Simulation summary

a-InGaZnO4 cooled at a rate of 3 × 10¹² K/s, O atom (of a hydroxyl; neighbours Zn at 2.00 Å (which has 5 O), Zn at 2.05 Å (4 O), In at 2.21 Å (5 O); H at 1.001 Å; 1.0 Å from the defect) at interstitial H (charge +1; as a hydroxyl; nearest metals Zn at 2.4 Å, Zn at 2.4 Å, In at 2.5 Å, Ga at 2.6 Å and Ga at 2.9 Å)
functional: HSE06 on r²SCAN geometries
remark: such values missed their lab check; a learned potential made the glass; includes a lasting rearrangement of the glass
oxygen-17 quadrupolar coupling C_Q: -3.76 MHz
electric field gradient asymmetry parameter: 0.38